Formula, Space group, Functional, Mean phonon frequency (Cs) [cm-1], Mean phonon frequency (Ni) [cm-1], Mean phonon frequency (C) [cm-1], Mean phonon frequency (N) [cm-1], Mean phonon frequency (Br) [cm-1]
CsNi(CN)2Br, I4/mmm, r²SCAN, 46, 225, 714, 574, 93